Calculated properties

According to MACE-MPA-0 (machine-learned potential), a neutral C vacancy defect (site 2 of 2) in ReK₃C₄N₄O₂ in P1̄, #2 (pure-element reservoirs, 28-atom supercell) has a formation energy of 1.96 eV.
At the PBEsol+DMFT level, SnMnNa₂Br₆ in R3, #146 shows a largest lasting moment of a d shell in the paramagnet of 4.868 μB and a largest instantaneous moment of a d shell of 4.881 μB.
At the DFT-r2SCAN level, a Ga dopant on a Zn site in ZnCd₄O₅ in R3m, #160 (substituted fraction x = 1/4) shows a substitution energy of -1.15 eV.
According to DFT-PBEsol, the FeZr₃N(110) surface in Cmcm, #63 (12.5 Å thick film) has a density of states within about 0.2 eV of the Fermi level of 0.755 states/eV per atom.
According to DFT-PBEsol, Zn₂SnMgO₄ in Cm, #8 (remark: without LO-TO splitting) has a highest zone-center phonon of 561 cm-1.
At the DFT-r2SCAN level, a neutral Sb-on-Al antisite defect (site 2 of 4) in Al₄GaInSb₆ in P1, #1 (pure-element reservoirs, 24-atom supercell) shows a formation energy of 1.93 eV.
At the DFT-r2SCAN level, Ni₅Ag₄ in C2/m, #12 shows a density of states within about 0.4 eV of the Fermi level of 0.868 states/eV per atom, a spin polarisation near the Fermi level of -62.54 % and a largest spin moment on one atom of 0.680 μB.
According to DFT-PBEsol, neutral interstitial Li in CrK₃O₈ in I4̄2m, #121 (24-atom host supercell) (remark: doubtful: the cell isn't fully relaxed) has a net spin moment of the cell of 3 μB and a largest spin moment on one atom of 1.685 μB.
At the WC level, Pb₂Mg₂Cs₄As₃P in Fmm2, #42 shows a density of states within about 0.4 eV of the Fermi level of 0.213 states/eV per atom.
According to HISS, the Cu₂Ti₃Hf(110) surface in P4mm, #99 (4.2 Å thick film) (remark: doubtful: it includes the strain energy of another functional's geometry) has a surface energy of 2.14 J/m2.
According to DFT-PBEsol, Fe₄HfGe₆ in I4̄2m, #121 has a volume of 14.4 Å³/atom.
According to optPBE-vdW, a Cr dopant on a Ge site (site 2 of 2) in alpha-Ge₃N₄ (substituted fraction x = 1/12) has a computed widest gap near the Fermi level of 0.922 eV and a computed gap between filled and empty levels of 0.922 eV.